First-principles data

ZnBa4O(110) surface in Cmcm / PET-MAD, on structures that it relaxed and DFT didn't (remark: on (110), N next to Ba, H to Ba and Zn) / MLIP energy of adjacent coadsorbed NH3 fragments (MLIP-relaxed structures): -1.52 eV